DFT results

- Ag(111) on CaO(001) (rock salt structure): r2SCAN+rVV10 interfacial distance 2.83 Å
- CaF2(111)/KCuO2(010) interface: r2SCAN+rVV10 interface separation energy 0.16 J/m^2, shortest distance across the interface 2.68 Å, interfacial dipole energy 0.33 eV
- AlxGa1−xN (x = 0.3125)/AlxGa1−xN (x = 0.125) interface (substrate: GaN(0001)): HSE06 + spin-orbit coupling conduction band offset Ec(Al0.125Ga0.875N) − Ec(Al0.3125Ga0.6875N) -0.217 eV, calculated Eg(Al0.3125Ga0.6875N) 3.795 eV, calculated Eg(Al0.125Ga0.875N) 3.466 eV
- Zn0.7Sc0.3O1.15/4H-SiC: r²SCAN (remark: a learned potential made the glass) mass density of the insulator 4.832 g/cm3, ε_inf (insulator) 4.061